{"formula": "gaseous MoO(OH)", "case": "name: hydroxooxomolybdenum", "xc": "ωB97M-V//ωB97X-D3(BJ)", "Mo 5s character of the orbital vacated on vertical ionization [%]": 48, "Mo 4d character of the orbital vacated on vertical ionization [%]": 29, "O 2p character of the orbital vacated on vertical ionization [%]": 15, "fraction of the vertically ionized orbital outside the occupied free-atom shells [%]": 8, "RMS radius of the vertically ionized orbital [angstrom]": 1.6}
{"formula": "gaseous Mo(O)Me", "case": "name: methyloxomolybdenum", "xc": "ωB97M-V//ωB97X-D3(BJ)", "Mo 5s character of the orbital vacated on vertical ionization [%]": 39, "Mo 4d character of the orbital vacated on vertical ionization [%]": 35, "O 2p character of the orbital vacated on vertical ionization [%]": 16, "fraction of the vertically ionized orbital outside the occupied free-atom shells [%]": 9, "RMS radius of the vertically ionized orbital [angstrom]": 1.6}
{"formula": "gaseous Mo(NtBu)Cl", "case": "name: (tert-butylimido)chloromolybdenum", "xc": "ωB97M-V//ωB97X-D3(BJ)", "Mo 5s character of the orbital vacated on vertical ionization [%]": 43, "Mo 4d character of the orbital vacated on vertical ionization [%]": 41, "N 2p character of the orbital vacated on vertical ionization [%]": 6, "fraction of the vertically ionized orbital outside the occupied free-atom shells [%]": 5, "RMS radius of the vertically ionized orbital [angstrom]": 1.7}
{"formula": "gaseous MoMe(CO)", "case": "name: carbonyl(methyl)molybdenum", "xc": "ωB97M-V//ωB97X-D3(BJ)", "Mo 5s character of the orbital vacated on vertical ionization [%]": 43, "Mo 4d character of the orbital vacated on vertical ionization [%]": 32, "C 2p character of the orbital vacated on vertical ionization [%]": 20, "RMS radius of the vertically ionized orbital [angstrom]": 1.7}
{"formula": "gaseous MoH(CO)", "case": "name: carbonylhydridomolybdenum", "xc": "ωB97M-V//ωB97X-D3(BJ)", "Mo 5s character of the orbital vacated on vertical ionization [%]": 50, "Mo 4d character of the orbital vacated on vertical ionization [%]": 36, "H 1s character of the orbital vacated on vertical ionization [%]": 11, "RMS radius of the vertically ionized orbital [angstrom]": 1.7}